DFT results

DFT (r2SCAN) predicts that PdSO<sub>4</sub> (P4<sub>2</sub>/m) (at 600 K) has a single-grain lattice thermal conductivity κ<sub>l</sub> (a axis, 100 nm grain) of 4.5 W/mK, a κ<sub>L</sub> ∥ b (within one 100 nm grain) of 4.5 W/mK and a κ<sub>L</sub> along c in a single 100 nm grain of 5.2 W/mK.